DFT results

The fluorine–lithium complex (F_O–Li_Ga) in monoclinic Ga2O3 (charge +2, spin 3/2, on the Ga site with 4 O at a mean 1.84 Å and the O site with 4 Ga at a mean 2.01 Å, about Cs symmetry, nucleus: F with 1 Li at 1.79 Å and 1 Ga at 2.10 Å, part of the defect, 3.24 Å from the atom with the most spin) was studied in HSE (remark: the ground state is unsure; in a test radical the isotropic part was over 25% off the all-electron value), where its Fermi contact hyperfine constant for ¹⁹F equals -4.50 MHz and its axial component b of the fluorine-19 hyperfine interaction (A∥ = a_iso + 2b) equals 1.95 MHz.